Simulation summary

With hybrid DFT (HSE06), we obtain for a substitutional gallium impurity adjacent to an interstitial carbon atom (Ga$_\text{Si}$–C$_\text{i}$) in c-silicon (charge 0, spin 1/2, about C2v symmetry, nucleus: Si with 4 Si at 2.36 to 2.37 Å, 4.95 Å from the atom with the most spin, mean of 4 alike) (remark: the isotropic part lacks core polarization) a ²⁹Si a$_{iso}$ of -4.85 MHz and an anisotropic HF interaction constant b for ²⁹Si (defined by A∥ = a + 2b) of -0.21 MHz.

Calculations on an interstitial titanium atom (Ti$_\text{i}$) in 4H-silicon carbide (4H polytype, charge +1, spin 3/2, about C3v symmetry, nucleus: Si with 4 C at 1.79 to 1.98 Å and 1 Ti at 2.22 Å, 2.22 Å from the atom with the most spin, mean of 3 alike) with r2SCAN on HSE06 geometries (remark: the isotropic part lacks core polarization) yield a ²⁹Si a$_{iso}$ of -5.04 MHz and an anisotropic HF interaction constant b for ²⁹Si (defined by A∥ = a + 2b) of -2.55 MHz.

With hybrid DFT (HSE06), we obtain for carbon substituting for oxygen adjacent to carbon substituting for oxygen (C$_\text{O}$–C$_\text{O}$) in low quartz (silica) (charge +1, spin 1/2, about C1 symmetry, nucleus: Si with 3 O at 1.60 to 1.61 Å and 1 C at 1.87 Å, 1.87 Å from the atom with the most spin) (remark: this charge is never the stable one; the isotropic part lacks core polarization) a ²⁹Si a$_{iso}$ of -38.3 MHz and an anisotropic HF interaction constant b for ²⁹Si (defined by A∥ = a + 2b) of -5.14 MHz.

With hybrid DFT (HSE06), we obtain for a silicon vacancy (V$_\text{Si}$) in sinoite (disilicon dinitride oxide) (charge -3, spin 1/2, about C1 symmetry, nucleus: Si with 2 O at 1.67 Å and 2 N at 1.67 to 1.74 Å, part of the defect, 1.67 Å from the atom with the most spin) (remark: the isotropic part lacks core polarization) a ²⁹Si a$_{iso}$ of 27.8 MHz and an anisotropic HF interaction constant b for ²⁹Si (defined by A∥ = a + 2b) of -2.35 MHz.

Calculations on gold substituting for silicon (Au$_\text{Si}$) in β-silicon nitride (charge 0, spin 1/2, about C1 symmetry, nucleus: Si with 4 N at 1.69 to 1.74 Å, 1.69 Å from the atom with the most spin, the lower in isotropic coupling's size of 2 such) with hybrid DFT (HSE06) (remark: the ground state is unsure; the isotropic part lacks core polarization) yield a ²⁹Si a$_{iso}$ of 11.6 MHz and an anisotropic HF interaction constant b for ²⁹Si (defined by A∥ = a + 2b) of -1.56 MHz.